Calculated properties

[LAK on r²SCAN geometries] a-InGaZnO4 obtained at a quenching rate of 270 K ps⁻¹, O atom (bonded to 1 Ga and 3 Zn at 1.89 to 2.10 Å), pristine, quenched model 8 (remark: such values missed their lab check; a learned potential made the glass): quadrupole coupling C_Q of ¹⁷O = -1.48 MHz